Calculated properties

silicon [Fd-3m], (111) cleavage with Ge replacing Si atoms at the fracture plane, Ge areal density 7.8 nm⁻², i.e. 1 per 2D primitive cell, uncharged cell, interlayer spacing 2.36 Å at the cut | r2SCAN+rVV10 on r2SCAN geometries (remark: not checked against measurements) | change in relaxed cleavage energy per germanium atom (energy of segregation from the crystal to the cleaved surface, negative means embrittlement): -0.14 eV | relative shift of the relaxed separation work from the pure-crystal value: -5.1 % | ideal work of separation to form two relaxed surfaces: 3.23 J m-2